DFT-PBEsol gives one Al atom adsorbed on the Ir(111) slab with an applied equibiaxial tensile strain of 1.5% (remark: the same calculation in r2SCAN+rVV10 missed its lab check on metal adatoms) an adatom adsorption energy E_ads (gas-phase atom as zero, negative if bound) of -4.861 eV.

DFT-PBEsol predicts that a single bismuth atom on the (0001) face of magnesium (remark: the same calculation in r2SCAN+rVV10 missed its lab check on metal adatoms) has an adatom adsorption energy E_ads (gas-phase atom as zero, negative if bound) of -3.113 eV.

RPBE gives a single Co adatom on Cu(110) under 3% of biaxial compression (remark: the same calculation in r2SCAN+rVV10 missed its lab check on metal adatoms) an adatom adsorption energy E_ads (gas-phase atom as zero, negative if bound) of -2.986 eV.

RPBE gives a single Pb adatom on Ta(110) (remark: the same calculation in r2SCAN+rVV10 missed its lab check on metal adatoms) an adatom adsorption energy E_ads (gas-phase atom as zero, negative if bound) of -3.366 eV.

RPBE predicts that a single Co adatom on a 1-ML pseudomorphic Ru overlayer on Rh(111) (remark: the same calculation in r2SCAN+rVV10 missed its lab check on metal adatoms; the added element's arrangement is assumed) has an adatom adsorption energy E_ads (gas-phase atom as zero, negative if bound) of -3.744 eV.

RPBE predicts that a single Hf adatom on bare tetragonal W2N(001), of the β-Mo2N type (remark: the same calculation in r2SCAN+rVV10 missed its lab check on metal adatoms; the adatom is metastable, as it's lower once it enters or rearranges the surface; the surface is metastable, as it has a lower form) has an adatom adsorption energy E_ads (gas-phase atom as zero, negative if bound) of -5.283 eV.

r²SCAN+rVV10 predicts that a single manganese adatom supported on monolayer SnS2 in the 1T phase (remark: this method missed its lab check on metal adatoms) has an adatom adsorption energy E_ads (gas-phase atom as zero, negative if bound) of -3.290 eV.

RPBE gives a single titanium atom on the (0001) face of osmium (remark: the same calculation in r2SCAN+rVV10 missed its lab check on metal adatoms) an adatom adsorption energy E_ads (gas-phase atom as zero, negative if bound) of -5.772 eV.

rev-vdW-DF2 predicts that an isolated Ga adatom on the bare RuAl(110) surface (remark: the same calculation in r2SCAN+rVV10 missed its lab check on metal adatoms) has an adatom adsorption energy E_ads (gas-phase atom as zero, negative if bound) of -3.695 eV.

RPBE predicts that a single tin atom on the (0001) face of rhenium (remark: the same calculation in r2SCAN+rVV10 missed its lab check on metal adatoms) has an adatom adsorption energy E_ads (gas-phase atom as zero, negative if bound) of -3.556 eV.

r²SCAN+rVV10 gives one Al adatom on the clean monoclinic HfO2(-111) surface (remark: this method missed its lab check on metal adatoms) an adatom adsorption energy E_ads (gas-phase atom as zero, negative if bound) of -2.528 eV.

r²SCAN+rVV10 gives a single Co adatom on Mo(110) with Pd in a quarter of its top layer (remark: this method missed its lab check on metal adatoms; functionals disagree on its spin; the added element's arrangement is assumed) an adatom adsorption energy E_ads (gas-phase atom as zero, negative if bound) of -4.169 eV.

RPBE predicts that a single zinc atom on the (111) face of palladium (remark: the same calculation in r2SCAN+rVV10 missed its lab check on metal adatoms; the slab's magnetism may be an artefact) has an adatom adsorption energy E_ads (gas-phase atom as zero, negative if bound) of -1.410 eV.

r²SCAN+rVV10 gives a single oxygen atom on the (110) face of vanadium (remark: not checked against measurements; the slab's magnetism may be an artefact) an adatom adsorption energy E_ads (gas-phase atom as zero, negative if bound) of -8.069 eV.

r²SCAN+rVV10 gives a single osmium adatom supported on monolayer ZrS2 in the 1T phase (remark: this method missed its lab check on metal adatoms) an adatom adsorption energy E_ads (gas-phase atom as zero, negative if bound) of -5.392 eV.

RPBE gives a single chromium atom on the (110) face of tungsten (remark: the same calculation in r2SCAN+rVV10 missed its lab check on metal adatoms; functionals disagree on its spin) an adatom adsorption energy E_ads (gas-phase atom as zero, negative if bound) of -2.990 eV.